Computed values

Compound; Case; Functional; Remark; Result
amorphous Al2O3 surface with an OH density of 7.2 nm⁻²; "reaction O-H* + MoCl5 → O-MoCl4* + HCl at a full inhibitor layer of phenylphosphonic acid (bound by PhPO3H2 + OH* → PC6H6O3* + H2O; 3.6 per nm²), less one molecule per cell,, supercell area 1.11 nm², p_gas = 10 Pa"; transition-state theory on r²SCAN+rVV10; "not checked against measurements; one patch of a glass that a learned potential made; the slab has a lower form; with estimated vibrations"; "log10 of the net rate per site in s⁻¹, ignoring competing reactions (250 °C) -3.4; log10 of the net rate per site in s⁻¹, ignoring competing reactions (400 °C) -3.1; log10 of the net rate per site in s⁻¹, ignoring competing reactions (550 °C) -2.9"
pristine (100) surface of TiN; "reaction [C7H5O2]* + MoCl5 → Cl* + [C7H5O2]MoCl4* at a full inhibitor layer of benzoic acid (bound by PhCOOH → C7H5O2* + ½ H2; 5.6 per nm²), supercell area 1.78 nm², p_gas = 10 Pa"; transition-state theory on optB88-vdW//r²SCAN+rVV10; "not checked against measurements; each molecule is taken to wait as the bound ion; from a constrained structure, not a true saddle; its electronic state is in doubt; the adsorbed precursor is ionized, so this holds only at about one per cell; the final products' energy is unknown; with estimated vibrations"; "log10 of the net rate per site in s⁻¹, ignoring competing reactions (250 °C) -83.9; log10 of the net rate per site in s⁻¹, ignoring competing reactions (400 °C) -62.9; log10 of the net rate per site in s⁻¹, ignoring competing reactions (550 °C) -51.4"
amorphous HfO2 surface with an OH density of 6.7 nm⁻²; "reaction [C7H5O2]* + HfCl4 → Cl* + [C7H5O2]HfCl3* at a full inhibitor layer of benzoic acid (bound by PhCOOH + OH* → C7H5O2* + H2O; 5.0 per nm²), less one molecule per cell,, supercell area 1.19 nm², p_gas = 10 Pa"; transition-state theory on rev-vdW-DF2//r²SCAN+rVV10; "not checked against measurements; an unconfirmed saddle; in the adsorbed product the ligand only bridges to the surface; one patch of a glass that a learned potential made; other bonds change too; the product can fall back, so it assumes a further step that takes 1 s; with estimated vibrations"; "log10 of the net rate per site in s⁻¹, ignoring competing reactions (150 °C) -14.1; log10 of the net rate per site in s⁻¹, ignoring competing reactions (250 °C) -14.0; log10 of the net rate per site in s⁻¹, ignoring competing reactions (350 °C) -13.9"
Si(100)(2×1) saturated with one NH2/H pair per dimer (all NH2 on one side of the row); reaction N-H* + MoO2Cl2 → N-MoOCl2(OH)*, supercell area 1.18 nm², p_gas = 10 Pa; transition-state theory on optB88-vdW//r²SCAN+rVV10; "r2SCAN+rVV10 missed its lab check on sticking probabilities; a spin crossing wasn't calculated; other bonds change too; the product can fall back, so it assumes a further step that takes 1 s; the saddle may be that of another motion"; "log10 of the net rate per site in s⁻¹, ignoring competing reactions (150 °C) -6.8; log10 of the net rate per site in s⁻¹, ignoring competing reactions (250 °C) -5.4; log10 of the net rate per site in s⁻¹, ignoring competing reactions (350 °C) -4.5; log10 of the net rate per site in s⁻¹, ignoring competing reactions (450 °C) -4.4"
amorphous SiO2 surface with an OH density of 4.1 nm⁻²; "reaction Mo(CO)6 → Mo(CO)5* + CO at a full inhibitor layer of octylphosphonic acid (bound by OctPO3H2 + OH* → PC8H18O3* + H2O; 4.1 per nm²), less one molecule per cell,, supercell area 1.45 nm², p_gas = 10 Pa"; transition-state theory on rev-vdW-DF2//r²SCAN+rVV10; "not checked against measurements; an unconfirmed saddle; one patch of a glass that a learned potential made; the reference layer relaxed to a lower form; the separated products may be too high; the slab has a lower form; with estimated vibrations"; "log10 of the net rate per site in s⁻¹, ignoring competing reactions (150 °C) -21.2; log10 of the net rate per site in s⁻¹, ignoring competing reactions (250 °C) -17.3; log10 of the net rate per site in s⁻¹, ignoring competing reactions (350 °C) -14.6"
bare Cu(111); "reaction Ir(MeCp)(chd) → Ir(chd)* + MeCp* (Ir(MeCp)(chd) = (1,3-cyclohexadiene)(methylcyclopentadienyl)iridium) at a full inhibitor layer of aniline (bound by aniline → C6H6N* + ½ H2; 5.4 per nm²), less one molecule per cell,, 1.48 nm² cell, gas at 10 Pa"; transition-state theory on r²SCAN+rVV10; "not checked against measurements; a surface atom is drawn up, over an unknown barrier; from a constrained structure, not a true saddle; the final products' energy is unknown; the inhibitors move aside, over an unknown barrier; with estimated vibrations"; "log10 of the net rate per site in s⁻¹, ignoring competing reactions (150 °C) -32.2; log10 of the net rate per site in s⁻¹, ignoring competing reactions (250 °C) -26.2; log10 of the net rate per site in s⁻¹, ignoring competing reactions (350 °C) -22.0"
disordered RuO2 on Ru(0001) with an OH density of 3.8 nm⁻² (ruthenium native-oxide model); "reaction C2H3O2* + H2 → AcOH + H* at a full inhibitor layer of acetic acid (bound by AcOH + OH* → C2H3O2* + H2O; 3.8 per nm²), supercell area 1.57 nm², p_gas = 10 Pa"; transition-state theory on rev-vdW-DF2//r²SCAN+rVV10; "r2SCAN+rVV10 missed its lab check on layers' densities and losses; its electronic state is in doubt; one patch of a glass that a learned potential made; the loss may only thin the layer"; "log10 of the net rate per site in s⁻¹, ignoring competing reactions (150 °C) -7.0; log10 of the net rate per site in s⁻¹, ignoring competing reactions (250 °C) -4.8; log10 of the net rate per site in s⁻¹, ignoring competing reactions (350 °C) -3.6; log10 of the net rate per site in s⁻¹, ignoring competing reactions (450 °C) -2.7"
(0001) surface of wurtzite CoO bearing 5.7 bridging OH groups per square nanometre, representing cobalt native oxide; "reaction Ru(tmm)(CO)3 → Ru(tmm)(CO)2* + CO (Ru(tmm)(CO)3 = tricarbonyl(trimethylenemethane)ruthenium) at a full inhibitor layer of (dimethylamino)trimethylsilane (bound by SiMe3(NMe2) + H* → SiC3H9* + C2H7N; 2.8 per nm²), less one molecule per cell,, supercell area 1.40 nm², p_gas = 10 Pa"; transition-state theory on rev-vdW-DF2//r²SCAN+rVV10; "not checked against measurements; this method nearly closes the oxide's gap; with estimated vibrations"; "log10 of the net rate per site in s⁻¹, ignoring competing reactions (150 °C) -15.2; log10 of the net rate per site in s⁻¹, ignoring competing reactions (250 °C) -12.4; log10 of the net rate per site in s⁻¹, ignoring competing reactions (350 °C) -10.5"
bare Ru(0001); "reaction C6H15O3Si* → C6H14O3Si + H* at a full inhibitor layer of trimethoxy(propyl)silane (bound by Si(nPr)(OMe)3 → SiC6H15O3* + ½ H2; 1.9 per nm²), 1.57 nm² cell"; transition-state theory on rev-vdW-DF2//r²SCAN+rVV10; "r2SCAN+rVV10 missed its lab check on layers' densities and losses; faster ways of decomposing weren't searched; the loss may only thin the layer"; "log10 of the net rate per site in s⁻¹, ignoring competing reactions (150 °C) 1.3; log10 of the net rate per site in s⁻¹, ignoring competing reactions (250 °C) 5.2; log10 of the net rate per site in s⁻¹, ignoring competing reactions (350 °C) 7.8; log10 of the net rate per site in s⁻¹, ignoring competing reactions (450 °C) 9.2"
dimerized (100) face of Si0.5Ge0.5 (2×1 reconstruction, every dimer atom singly Cl-terminated); reaction GeCl4 → GeCl3* + Cl* (opening one of the surface's Si-Ge bonds), supercell area 1.22 nm², p_gas = 10 Pa; transition-state theory on optB88-vdW//r²SCAN+rVV10; "r2SCAN+rVV10 missed its lab check on sticking probabilities; a lower path may exist; one random arrangement of the alloy; the product can fall back, so it assumes a further step that takes 1 s"; "log10 of the net rate per site in s⁻¹, ignoring competing reactions (150 °C) -25.4; log10 of the net rate per site in s⁻¹, ignoring competing reactions (250 °C) -20.4; log10 of the net rate per site in s⁻¹, ignoring competing reactions (350 °C) -17.6; log10 of the net rate per site in s⁻¹, ignoring competing reactions (450 °C) -16.8"
W(110) (clean surface); "reaction MoOCl4 → MoOCl3* + Cl* at a full inhibitor layer of butanethiol (bound by BuSH → C4H9S* + ½ H2; 6.1 per nm²), less one molecule per cell,, supercell area 1.48 nm², p_gas = 10 Pa"; transition-state theory on rev-vdW-DF2//r²SCAN+rVV10; "not checked against measurements; from a constrained structure, not a true saddle; other bonds change too; the inhibitors move aside, over an unknown barrier; the product can fall back, so it assumes a further step that takes 1 s; the reference layer relaxed to a lower form; with estimated vibrations"; "log10 of the net rate per site in s⁻¹, ignoring competing reactions (250 °C) 4.1; log10 of the net rate per site in s⁻¹, ignoring competing reactions (400 °C) 3.6; log10 of the net rate per site in s⁻¹, ignoring competing reactions (550 °C) 3.0"
Cu2O(100) with 5.6 bridging OH per nm² (a model of copper's native oxide), carrying the product of O-H* + MoOCl4 → O-MoOCl3* + HCl; reaction MoOCl3* + H2 → MoHCl3(OH)*, 1.43 nm² cell, gas at 10 Pa; transition-state theory on HSE06-D3(BJ)//r²SCAN+rVV10; "not checked against measurements; its electronic state is in doubt; the precursor's own reaction is doubtful; the product can fall back, so it assumes a further step that takes 1 s; with estimated vibrations"; "log10 of the net rate per site in s⁻¹, ignoring competing reactions (150 °C) -20.2; log10 of the net rate per site in s⁻¹, ignoring competing reactions (250 °C) -18.6; log10 of the net rate per site in s⁻¹, ignoring competing reactions (350 °C) -17.5; log10 of the net rate per site in s⁻¹, ignoring competing reactions (450 °C) -16.7"
Ge(100)-(2×1):H with one H per dimer atom; reaction Ge-H* + MoO2Cl2 → Ge-Cl* + MoHO2Cl, supercell area 1.28 nm², p_gas = 10 Pa; transition-state theory on rev-vdW-DF2//r²SCAN+rVV10; this method missed its lab check on sticking probabilities; "log10 of the net rate per site in s⁻¹, ignoring competing reactions (150 °C) -5.6; log10 of the net rate per site in s⁻¹, ignoring competing reactions (250 °C) -4.6; log10 of the net rate per site in s⁻¹, ignoring competing reactions (350 °C) -3.9; log10 of the net rate per site in s⁻¹, ignoring competing reactions (450 °C) -3.4"
amorphous MoO3 surface bearing 4.1 OH groups per square nanometer, a model of the native oxide on Mo metal; reaction O-H* + Ru(cymene)(chd) → O-Ru(chd)(cymene·H)* (Ru(cymene)(chd) = (1,3-cyclohexadiene)(p-cymene)ruthenium), supercell area 1.46 nm², p_gas = 10 Pa; transition-state theory on optB88-vdW//r²SCAN+rVV10; "r2SCAN+rVV10 missed its lab check on sticking probabilities; a lower path may exist; a spin crossing wasn't calculated; a structure isn't fully relaxed; its electronic state is in doubt; one patch of a glass that a learned potential made; the product can fall back, so it assumes a further step that takes 1 s; with estimated vibrations"; "log10 of the net rate per site in s⁻¹, ignoring competing reactions (150 °C) -11.7; log10 of the net rate per site in s⁻¹, ignoring competing reactions (250 °C) -9.5; log10 of the net rate per site in s⁻¹, ignoring competing reactions (350 °C) -8.1; log10 of the net rate per site in s⁻¹, ignoring competing reactions (450 °C) -8.2"